{"compound": "Sc2Pd3Ag3", "space_group": "P6_3/mmc", "method": "r2SCAN meta-GGA", "average volume per atom [Å^3/atom]": 16.7}
{"compound": "Zr2PbC MAX phase", "system": "(0001) surface", "method": "the study of adsorption in HSE06 (starting from r²SCAN's structures)", "energy of hydrogen adsorption with the Heyd–Scuseria–Ernzerhof (HSE06) functional [eV]": -1.582}
{"compound": "ZnGa2SnO6", "space_group": "R3", "method": "r2SCAN meta-GGA", "E_form [eV/atom]": -1.87}
{"compound": "Hf5NiSn3", "space_group": "P63/mcm", "method": "r2SCAN meta-GGA", "theoretical bandgap energy [eV]": 0.00}
{"compound": "Ca4TbO(BO3)3", "space_group": "Cm", "system": "(0 1 0) surface", "method": "r2SCAN meta-GGA", "remark": "from the mean of two faces 0.7 eV apart; a learned potential puts a cut that couldn't be used 0.31 J/m² lower; 4f levels left out", "E_vac − E_CBM (semilocal DFT) [eV]": 1.04, "semi-local DFT ionization potential (IP) [eV]": 6.16}
{"compound": "ZnZrF6", "space_group": "R-3", "system": "(01-12) surface", "method": "r2SCAN meta-GGA", "remark": "may be polar", "surface energy per unit area [J m-2]": 1.82}
{"compound": "podlesnoite (BaCa2(CO3)2F2)", "method": "r²SCAN+rVV10", "ρ [g/cm^3]": 3.70, "E_hull (compound itself excluded from the hull) [meV/atom]": -3, "cohesive energy E_c [eV/atom]": 6.04, "experiment": "density = 3.62 g/cm³ (podlesnoite)"}
{"compound": "Zr3SiC", "space_group": "Cmcm", "system": "(1 3 0) surface", "method": "r2SCAN meta-GGA", "surface energy per unit area [J m-2]": 1.81}